According to a calculation of effective masses (r2SCAN on HSE06's structure, without spin-orbit coupling), CaTeO$_{3}$ (space group Pnma, No. 62) has a smallest principal value of the conduction-band effective mass tensor of 0.88 m_0, an electron effective mass in the heaviest direction of 4.60 m_0, a DOS effective mass of electrons m$_{de}$ of 5.33 m_0, a vertical energy gap from the conduction band edge to the next band up of 0.26 eV, a minimum energy separation to the next conduction band for states near the CBM of 0.00 eV and a magnitude of the exchange splitting of the conduction band edge of 0.00 eV.
At the r²SCAN level, CuSnTaS5 (space group P21/m) shows a smallest principal value of the conduction-band effective mass tensor of 0.23 m_0, a DOS effective mass of electrons m$_{de}$ of 1.40 m_0, a vertical energy gap from the conduction band edge to the next band up of 0.09 eV, a minimum energy separation to the next conduction band for states near the CBM of 0.06 eV, an effective hole mass m$_{h}$* along the direction of smallest mass of 0.45 m_0 and a hole density-of-states effective mass of 3.16 m_0.
According to r²SCAN, HgCdAsBr (space group I2$_{1}$2$_{1}$2$_{1}$, No. 24) has a smallest principal value of the conduction-band effective mass tensor of 0.15 m_0, an electron effective mass in the heaviest direction of 0.17 m_0, a DOS effective mass of electrons m$_{de}$ of 0.15 m_0, a vertical energy gap from the conduction band edge to the next band up of 1.86 eV, a minimum energy separation to the next conduction band for states near the CBM of 1.74 eV and a magnitude of the exchange splitting of the conduction band edge of 0.00 eV.
At the r2SCAN+rVV10 level, AgMgAlCl6 (space group P312) shows a smallest principal value of the conduction-band effective mass tensor of 0.40 m_0, an electron effective mass in the heaviest direction of 0.48 m_0, a DOS effective mass of electrons m$_{de}$ of 0.42 m_0, a vertical energy gap from the conduction band edge to the next band up of 0.76 eV, a minimum energy separation to the next conduction band for states near the CBM of 0.69 eV and an effective hole mass m$_{h}$* along the direction of smallest mass of 2.90 m_0.